compound	space group	case	method	remark	surface energy [J/m2]
trigonal Mn2Ga2Si (0001) surface	P-3m1, #164	slab thickness = 14.9 Å	WC	doubtful: it includes the strain energy of another functional's geometry	1.84
tetragonal ZrPd2Zn2 (100) surface	P4/mbm, #127	slab thickness = 11.0 Å	MACE-MPA-0 (machine-learned potential)	-	1.43